DFT results

Crystal	Space group	Case	Method	Calculated band gap [eV]
ordered Sn$_{0.5}$Ge$_{2.5}$N$_4$	F$\bar{4}$3m	+0.8% (001) biaxial strain	HISS	3.76